First-principles data

transition-state theory on HSE06-D3(BJ)//r2SCAN+rVV10 run on hydroxylated (101) surface of α-cristobalite SiO₂, 4.9 OH nm⁻², all single silanols, reaction O-SiH3* + NH3 → O-SiH2(NH2)* + H2 (co-reactant's ligand exchange; following O-H* + SiH3(NiPr2) → O-SiH3* + HNiPr2; the grafted Si is bonded to one O of the surface), 1.63 nm² cell (remark: r2SCAN+rVV10 missed its lab check on barriers; a higher saddle may lie on the way) finished: log10 of the rate constant of crossing the barrier in s⁻¹ (from the adsorbed state, 300 °C) = -0.2, log10 of the rate constant of crossing the barrier in s⁻¹ (from the adsorbed state, 400 °C) = 1.3
harmonic transition-state theory on optB88-vdW//rev-vdW-DF2 run on surface reaction SiHBr(ads) → SiH(ads) + Br(ads) on C49-TiSi₂(021) with Si termination (lattice parameters a < c < b) (remark: the same calculation in rev-vdW-DF2 missed its lab check on barriers) finished: log10 of the forward rate constant in s⁻¹ (200 °C) = 11.1, log10 of the forward rate constant in s⁻¹ (300 °C) = 11.4, log10 of the forward rate constant in s⁻¹ (400 °C) = 11.6, log10 of the backward rate constant in s⁻¹ (300 °C, per site at unit coverages) = 6.0
rev-vdW-DF2//r2SCAN+rVV10 run on Ru(0001) with 6.0 Cl per nm² on its terrace, etch step *RuCl3 + *Cl → RuCl4(g) (the Ru is an adatom, and takes Cl from the terrace), 1.01 nm² cell (remark: not checked against measurements) finished: reaction energy (to the adsorbed products, before desorption) = -0.41 eV
ωB97M-V//ωB97X-D3(BJ) run on the gas-phase dissociative electron attachment e⁻ + CClBrI2 → CBrI2 + Cl⁻ (remark: not checked against measurements) finished: thermochemical threshold energy at 0 K = -0.70 eV
ωB97M-V//ωB97X-D3(BJ) run on gas-phase ion-pair formation e⁻ + BMe2(OEt) → BMe2⁺ + OEt⁻ + e⁻ (remark: not checked against measurements) finished: thermochemical threshold energy at 0 K = 10.15 eV
ωB97M-V//ωB97X-D3(BJ) run on gaseous Si(OH)2(OMe), name: dihydroxo(methoxo)silicon finished: Si 3p share of the extra electron's orbital in the relaxed anion = 36 %, Si 3s share of the extra electron's orbital in the relaxed anion = 31 %, O 2p share of the extra electron's orbital in the relaxed anion = 20 %, H 1s share of the extra electron's orbital in the relaxed anion = 5 %, share of the extra electron's orbital in the relaxed anion that lies outside the free atoms' occupied shells = 5 %, root-mean-square radius of the extra electron's orbital in the relaxed anion = 1.8 Å
PBEsol on r2SCAN+rVV10 geometries run on perovskite superlattice with SrTiO₃ and CaTiO₃ layered parallel to the (001) plane, 1 and 1 cation planes in turn, stress-free, space group Pmc21, pseudocubic axes a ≤ b (remark: not checked against measurements) finished: mean Born effective charge of Ti along a = 6.80 e, mean Born effective charge of Ti along b = 6.80 e, mean Born effective charge of Ti along c = 6.99 e, mean Born effective charge of O along a = -3.11 e, mean Born effective charge of O along b = -3.11 e, mean Born effective charge of O along c = -3.15 e
r2SCAN+rVV10 run on CF₂ adsorbed on silicon (100)-(2×1) with one OH and one H on every dimer, the OH groups lined up on the same side of the row, coverage 0.85 per nm², intact (remark: at best metastable, as a reacted form is lower in r2SCAN+rVV10) finished: net Bader charge on the adsorbate = 0.01 e, vacuum level shift on adsorption = -0.06 eV